Simulation summary

crystal & symmetry & case & functional & remark & result \\
\hline
Al$_7$P$_2$As$_3$Sb$_2$ & R3m & Si dopant on a P site (SiP) (site 2 of 2), site fraction 1/8 & HSE06 & doubtful & total spin magnetic moment of the cell 0.000 μB; highest spin moment of any atom 0.000 μB \\
Au$_5$Ag$_2$In$_3$ (0 0 1) & C2/c & thickness t = 7.7 Å & HSE06 & - & calculated band gap 0.00 eV \\
FrCuAs & C2/m & - & r2SCAN & - & volume per atom 32.6 Å³/atom \\
Bi2AsSe & R-3m & (11-20) surface, 10.2 Å film & HSE06 & doubtful: it includes the strain energy of another functional's geometry & surface energy per unit area 0.20 J/m2 \\
Ba4SbS2 & Cmcm & (010) surface, 14.6 Å film & r2SCAN & - & DOS near E$_F$ (about ±0.2 eV) 0.570 states/eV per atom \\
CaZnGa$_3$ (1 0 0) & I$\bar{4}$m2 & thickness t = 6.2 Å & HSE12 & - & E$_{vac}$ − E$_F$ 4.00 eV \\
WSnS$_4$ & C2/m & sheet, 1-layer slab & r²SCAN+D3(BJ) & - & mean nearest-neighbour distance 2.446 Å; thickness between the outermost atoms 3.109 Å; unit-cell edge length a 3.357 Å; b 6.251 Å \\
BaCaN4 & C2 & O substituting for N (site 2 of 2), 1 in 16 & vdW-DF-C09 & - & DOS near E$_F$ (about ±0.4 eV) 0.479 states/eV per atom \\